Formula & Space group & experiment & Method & Result \\
\hline
CaMn$_2$O$_8$Sr$_3$ & P4mm, no. 99 & - & r²SCAN+U shifted to the HSE06 gap & refractive index at 589 nm (across c) 2.37; refractive index at 589 nm (along c) 2.33 \\
In$_3$RbS$_5$ & P2/m, no. 10 & - & r²SCAN+rVV10 shifted to the HSE06 gap & refractive index at 589 nm (at 21° from a) 2.52; refractive index at 589 nm (along b) 2.55; refractive index at 589 nm (at 44° from c) 2.60 \\
BaWN3 & C2/m & - & r²SCAN shifted to the HSE06 gap & refractive index at 589 nm (at 28° from c) 2.75; refractive index at 589 nm (along b) 3.45; refractive index at 589 nm (at 13° from a) 4.14 \\
As$_2$Ba$_2$CuLi & P$\bar{6}$m2, no. 187 & - & r²SCAN+rVV10 shifted to the HSE06 gap & refractive index at 589 nm (across c) 4.35; refractive index at 589 nm (along c) 3.81 \\
HfRb$_2$S$_2$Se & Cmcm, no. 63 & - & r²SCAN+rVV10 shifted to the HSE06 gap & refractive index at 589 nm (along a) 2.14; refractive index at 589 nm (along b) 2.22; refractive index at 589 nm (along c) 2.37 \\
CoLiSe$_2$ & P$\bar{3}$m1, no. 164 & - & r²SCAN shifted to the HSE06 gap & refractive index at 589 nm (across c) 4.99; refractive index at 589 nm (along c) 3.35 \\
BaPdTe & P63/mmc & - & r²SCAN+rVV10 shifted to the HSE06 gap & refractive index at 589 nm (across c) 4.09; refractive index at 589 nm (along c) 3.33 \\
C$_6$H$_{18}$HgMnN$_4$Sb$_2$Se$_5$ & P$\bar{1}$, no. 2 & - & r²SCAN+rVV10 shifted to the HSE06 gap & refractive index at 589 nm (at 9° from c) 2.48; refractive index at 589 nm (at 44° from a) 2.58; refractive index at 589 nm (at 45° from b) 3.60 \\
In$_2$Se$_5$ & I4/m, no. 87 & - & r²SCAN+rVV10 shifted to the HSE06 gap & refractive index at 589 nm (across c) 4.29; refractive index at 589 nm (along c) 3.08 \\
F$_4$H$_7$N & R3c, no. 161 & - & r²SCAN+rVV10 shifted to the HSE06 gap & refractive index at 589 nm (across c) 1.36; refractive index at 589 nm (along c) 1.32 \\
AgLiTe$_4$Tl$_2$ & I$\bar{4}$, no. 82 & - & r²SCAN+rVV10 shifted to the HSE06 gap & refractive index at 589 nm (across c) 2.99; refractive index at 589 nm (along c) 3.03 \\
C$_3$H$_{12}$Ga$_2$N$_2$Se$_7$ & P2$_1$, no. 4 & - & r²SCAN+rVV10 shifted to the HSE06 gap & refractive index at 589 nm (at 16° from c) 2.15; refractive index at 589 nm (at 18° from a) 2.34; refractive index at 589 nm (along b) 2.52 \\
AlSeSi & R$\bar{3}$m, no. 166 & - & r²SCAN+rVV10 shifted to the HSE06 gap & refractive index at 589 nm (across c) 3.00; refractive index at 589 nm (along c) 2.93 \\
BMn$_2$O$_4$ & P2$_1$/c, no. 14 & - & r²SCAN+U shifted to the HSE06 gap & refractive index at 589 nm (along a) 1.98; refractive index at 589 nm (along b) 2.14; refractive index at 589 nm (perpendicular to the ab plane) 2.55 \\
Ba2Ag5CmS6 & C2/m & - & r²SCAN shifted to the HSE06 gap & refractive index at 589 nm (along b) 2.68; refractive index at 589 nm (at 28° from a) 2.71; refractive index at 589 nm (at 33° from c) 2.77 \\
CsCuF$_6$Pb & Imma, no. 74 & - & r²SCAN shifted to the HSE06 gap & refractive index at 589 nm (along a) 2.29; refractive index at 589 nm (along b) 1.88; refractive index at 589 nm (along c) 2.17 \\
GeNa$_2$P$_2$ & Ibam, no. 72 & - & r²SCAN shifted to the HSE06 gap & refractive index at 589 nm (along a) 2.87; refractive index at 589 nm (along b) 2.84; refractive index at 589 nm (along c) 3.28 \\
lithium tantalate & Cmcm, no. 63 & LiTaO3 (R3c): refractive index = 2.176 (at 630 nm, in the basal plane, 298 K); LiTaO3 (rhombohedral, R3c): refractive index = 2.188 (at 600 nm, along c, 298 K) & r²SCAN shifted to the HSE06 gap & refractive index at 589 nm (along a) 2.20; refractive index at 589 nm (along b) 2.19; refractive index at 589 nm (along c) 2.15 \\
C8H11NO7 & P-1 & - & r²SCAN+rVV10 shifted to the HSE06 gap & refractive index at 589 nm (at 15° from a) 1.52; refractive index at 589 nm (at 24° from b) 1.96; refractive index at 589 nm (at 49° from c) 2.04 \\
C$_{12}$H$_{14}$MnN$_4$O$_{14}$ & P$\bar{1}$, no. 2 & - & r²SCAN+U+rVV10 shifted to the HSE06 gap & refractive index at 589 nm (at 46° from a) 1.20; refractive index at 589 nm (at 50° from c) 1.58; refractive index at 589 nm (at 41° from c) 1.97 \\
BaDyFe$_2$O$_5$ & Pmma, no. 51 & - & r²SCAN+U shifted to the HSE06 gap & refractive index at 589 nm (along a) 2.33; refractive index at 589 nm (along b) 2.29; refractive index at 589 nm (along c) 2.23 \\
BiInNa$_2$O$_4$ & P2/m, no. 10 & - & r²SCAN shifted to the HSE06 gap+SOC & refractive index at 589 nm (perpendicular to the ab plane) 2.16; refractive index at 589 nm (along b) 2.30; refractive index at 589 nm (along a) 2.37 \\
CuC$_4$N$_{10}$H$_{10}$Cl$_2$ & P$\bar{1}$, no. 2 & - & r²SCAN+rVV10 shifted to the HSE06 gap & refractive index at 589 nm (at 44° from b) 1.61; refractive index at 589 nm (at 45° from a) 1.82; refractive index at 589 nm (at 11° from c) 1.84 \\
C8H6N4 & P-1 & - & r²SCAN+rVV10 shifted to the HSE06 gap & refractive index at 589 nm (at 41° from a) 1.62; refractive index at 589 nm (at 46° from b) 1.97; refractive index at 589 nm (at 45° from b) 1.99 \\
N$_3$Sr$_2$U & Fddd, no. 70 & - & r²SCAN shifted to the HSE06 gap & refractive index at 589 nm (along a) 2.62; refractive index at 589 nm (along b) 2.62; refractive index at 589 nm (along c) 2.66 \\
Ca(SH)I & P63mc & - & r²SCAN shifted to the HSE06 gap+SOC & refractive index at 589 nm (across c) 1.95; refractive index at 589 nm (along c) 1.94 \\
C$_{17}$H$_9$ClN$_2$O$_2$ & P$\bar{1}$, no. 2 & - & r²SCAN+rVV10 shifted to the HSE06 gap & refractive index at 589 nm (at 54° from a) 1.74; refractive index at 589 nm (at 24° from b) 2.03; refractive index at 589 nm (at 29° from c) 2.14 \\
Cl$_6$HfTe$_4$ & P$\bar{1}$, no. 2 & - & r²SCAN+rVV10 shifted to the HSE06 gap & refractive index at 589 nm (at 14° from c) 0.93; refractive index at 589 nm (nearly perpendicular to the bc plane) 1.66; refractive index at 589 nm (at 30° from b) 2.22 \\
Fe$_2$O$_{24}$P$_6$SbV$_3$ & P1, no. 1 & - & r²SCAN+U shifted to the HSE06 gap & refractive index at 589 nm (at 70° from c) 1.72; refractive index at 589 nm (at 18° from b) 1.74; refractive index at 589 nm (at 20° from a) 1.78 \\
Cu4ZrSe4 & I-42m & - & r²SCAN shifted to the HSE06 gap & refractive index at 589 nm (across c) 3.10; refractive index at 589 nm (along c) 3.12 \\
C$_{28}$H$_{24}$CoN$_{18}$ & P$\bar{1}$, no. 2 & - & r²SCAN+rVV10 shifted to the HSE06 gap & refractive index at 589 nm (at 27° from a) 1.61; refractive index at 589 nm (at 25° from c) 1.66; refractive index at 589 nm (at 27° from b) 1.81 \\
BiGaHf$_2$Ni$_2$ & I$\bar{4}$2d, no. 122 & - & r²SCAN shifted to the HSE06 gap+SOC & refractive index at 589 nm (across c) 4.49; refractive index at 589 nm (along c) 4.85 \\